Calculated properties

With MEAM (force field), we obtain for AlN (space group Fm-3m) ((111)-plane biaxial strain: +1.6%) a strain energy Es of 9.060 meV per atom and a half-trace of the in-plane stress tensor (compression negative) of 10.16 GPa. Calculations on PbSi3C4 (space group P3m1) (uniaxial strain ∥ [11-20]: +1.5%) with AM05 yield a strain energy Es of 2.900 meV per atom and a uniaxial stress (+ tensile, − compressive) of 4.916 GPa. Calculations on zinc-blende Si0.5Ge0.5 ((001)-plane biaxial strain: -1.5%) with GFN1-xTB (tight binding) yield a strain energy Es of 3.911 meV per atom and a half-trace of the in-plane stress tensor (compression negative) of -1.829 GPa. With SevenNet-l3i5 (machine-learned potential), we obtain for GeSi2 (space group C2/m) (+3% [100] uniaxial strain, lateral dimensions fixed) a strain energy Es of 7.675 meV per atom and a uniaxial stress (+ tensile, − compressive) of 3.739 GPa. With PET-OMat-S (machine-learned potential), we obtain for TaLaBa2O6 (space group R-3) ((0001)-plane biaxial strain: +2%) a strain energy Es of 8.671 meV per atom and a half-trace of the in-plane stress tensor (compression negative) of 4.155 GPa. Calculations on Ru ((10-10)-plane biaxial strain: -3%) with PET-OMAD-S (machine-learned potential) yield a strain energy Es of 56.31 meV per atom and a half-trace of the in-plane stress tensor (compression negative) of -23.45 GPa. Calculations on Mn3S2Se (space group I-4m2) (-3.6% biaxial (001) strain at constant perpendicular cell length) with PET-OMat-S (machine-learned potential) (remark: not the ground state) yield a strain energy Es of 19.17 meV per atom and a half-trace of the in-plane stress tensor (compression negative) of -3.534 GPa. Calculations on ZnMg2O3 (space group I4/mmm) (uniaxial strain ∥ [100]: -0.8%) with rigid-ion Morse (force field) yield a strain energy Es of 0.497 meV per atom and a uniaxial stress (+ tensile, − compressive) of -2.156 GPa. With r²SCAN, we obtain for ZnGaInO4 (space group R3m) ((0001)-plane biaxial strain: +0.75%) a strain energy Es of 1.207 meV per atom and a half-trace of the in-plane stress tensor (compression negative) of 2.132 GPa. With MACE-MPA-0 (machine-learned potential), we obtain for BaSiO3 (space group Amm2) ((001)-plane biaxial strain: +2%) a strain energy Es of 7.888 meV per atom and a half-trace of the in-plane stress tensor (compression negative) of 4.376 GPa. With SevenNet-l3i5 (machine-learned potential), we obtain for PbHfBa2O6 (space group P4/mmm) (uniaxial strain ∥ [100]: +1.5%) a strain energy Es of 2.261 meV per atom and a uniaxial stress (+ tensile, − compressive) of 3.034 GPa. With GGA-PBEsol, we obtain for cubic Rb3Bi (space group Fm-3m) (+1.6% uniaxial strain along [110], other dimensions held) a strain energy Es of 0.723 meV per atom and a uniaxial stress (+ tensile, − compressive) of 0.346 GPa. With GGA-PBEsol, we obtain for a nanosheet of C (uniaxially strained in-plane by -1%, normal to a shortest lattice vector) (remark: doubtful: the k-mesh, or the interpolation on it, may be too coarse) a strain energy Es of 2.386 meV per atom and a uniaxial stress as force per unit width (positive for tension) of -3.219 N/m. With GGA-PBE, we obtain for ordered Ge0.5Si2.5N4 (space group I-4) ((100)-plane biaxial strain: +1.5%) a strain energy Es of 4.802 meV per atom and a half-trace of the in-plane stress tensor (compression negative) of 5.235 GPa. With PET-OMat-S (machine-learned potential), we obtain for MoW2O9 (space group P-3m1) ((11-20)-plane biaxial strain: -1.2%) a strain energy Es of 5.421 meV per atom and a half-trace of the in-plane stress tensor (compression negative) of -5.247 GPa. With rigid-ion Morse (force field), we obtain for Al2Mg3O6 (space group R3m) ((0001)-plane biaxial strain: -1.6%) a strain energy Es of 5.494 meV per atom and a half-trace of the in-plane stress tensor (compression negative) of -5.391 GPa. With PET-OMat-S (machine-learned potential), we obtain for WZrHfC (space group P-6m2) (uniaxial strain ∥ [0001]: -1%) a strain energy Es of 1.194 meV per atom and a uniaxial stress (+ tensile, − compressive) of -2.335 GPa. With CHGNet 0.3.0+D3(BJ) (machine-learned potential), we obtain for rhombohedral perovskite AlLaO3 ((11-20)-plane biaxial strain: +3%) a strain energy Es of 19.40 meV per atom and a half-trace of the in-plane stress tensor (compression negative) of 9.195 GPa. Calculations on RhCoLi2O4 (space group C2/m) ((100)-plane biaxial strain: -1.5%) with SCAN (remark: doubtful: it includes the strain energy of another functional's geometry) yield a strain energy Es of -3.123 meV per atom. With MACE-MPA-0 (machine-learned potential), we obtain for Ga3YO6 (space group R3) ((0001)-plane biaxial strain: -1%) a strain energy Es of 2.535 meV per atom and a half-trace of the in-plane stress tensor (compression negative) of -3.712 GPa. Calculations on Al6Pt6W (space group Cm) (-3% biaxial (001) strain at constant perpendicular cell length) with PET-OMat-S (machine-learned potential) yield a strain energy Es of 33.48 meV per atom and a half-trace of the in-plane stress tensor (compression negative) of -11.76 GPa. Calculations on ordered PbS0.75Se0.25 (space group Pmmm) ((001)-plane biaxial strain: -2.4%) with r²SCAN yield a strain energy Es of 10.96 meV per atom and a half-trace of the in-plane stress tensor (compression negative) of -2.733 GPa. Calculations on ordered Ga0.5Al0.5N (space group P3m1) ((0001)-plane biaxial strain: -3%) with PET-OMAD-S (machine-learned potential) yield a strain energy Es of 27.77 meV per atom and a half-trace of the in-plane stress tensor (compression negative) of -14.16 GPa. Calculations on Bi3Sb5 (space group R3m) (+1.5% biaxial (0001) strain at constant perpendicular cell length) with GGA-PBEsol yield a strain energy Es of 5.264 meV per atom and a half-trace of the in-plane stress tensor (compression negative) of 1.730 GPa. Calculations on InSc2YN4 (space group P2/m) (+1.5% [100]/[010] shear strain) with GGA-PBE (remark: doubtful: it includes the strain energy of another functional's geometry) yield a strain energy Es of 1.175 meV per atom. Calculations on MoW2N3 (space group P-6m2) (uniaxial strain ∥ [1-100]: -2%) with MACE-MPA-0 (machine-learned potential) yield a strain energy Es of 7.028 meV per atom and a uniaxial stress (+ tensile, − compressive) of -11.74 GPa. Calculations on 2H-WSe2 (space group P63/mmc) (-1.5% uniaxial strain along [0001]) with PET-OMat-S+D3(BJ) (machine-learned potential) yield a strain energy Es of 0.912 meV per atom and a uniaxial stress (+ tensile, − compressive) of -1.006 GPa. With GGA-PBEsol, we obtain for MgZnO2 (space group R3m) (-2.25% biaxial strain in the (10-10) plane) a strain energy Es of 7.339 meV per atom and a half-trace of the in-plane stress tensor (compression negative) of -4.256 GPa. Calculations on HfSc6MgO12 (space group C2) ((001)-plane biaxial strain: -0.5%) with SevenNet-l3i5 (machine-learned potential) yield a strain energy Es of 0.371 meV per atom and a half-trace of the in-plane stress tensor (compression negative) of -0.830 GPa. With GGA-PBE, we obtain for ordered Hf0.5Zr0.5SiO4 (space group C222) (+1% [100] uniaxial strain, lateral dimensions fixed) a strain energy Es of 0.956 meV per atom and a uniaxial stress (+ tensile, − compressive) of 2.661 GPa. Calculations on MgInAlO4 (space group Imma) (-2.25% biaxial strain in the (001) plane) with GGA-PBEsol yield a strain energy Es of 8.145 meV per atom and a half-trace of the in-plane stress tensor (compression negative) of -5.126 GPa. With GGA-PBE, we obtain for beta-Y2Si2O7 (space group C2/m) (+1.6% biaxial strain in the (100) plane) a strain energy Es of 3.842 meV per atom and a half-trace of the in-plane stress tensor (compression negative) of 3.095 GPa.